r2SCAN predicts that an O atom (bonded to 2 In and 1 Zn; 2.85 Å from the defect) at interstitial H (charge +1; as a hydroxyl; nearest metals Zn at 2.6 Å, Zn at 2.6 Å, Zn at 2.7 Å, In at 2.9 Å and Ga at 3.1 Å) in amorphous InGaZnO4 generated with a cooling rate of 270 K/ps (remark: such values missed their lab check; a learned potential made the glass) has a ¹⁷O quadrupole coupling C_Q (eQV_zz/h) of 4.50 MHz and a quadrupole asymmetry parameter η of 0.45.